First-principles data

With HSE12s, we obtain for Hf₂PdAu (Fm-3m, cubic) a bulk modulus K of 155 GPa.